When ordered RbBeBr₂.₅Cl₀.₅ (Cm) is calculated with DFT (PBEsol), the orientationally averaged effective hole mass (harmonic average) is 1.560 m₀, the highest Γ-point phonon frequency of the simulation cell is 549.1 1/cm and the E_mix (ref. RbBeCl₃ and RbBeBr₃, both Cmc21) is 0.118 meV per atom.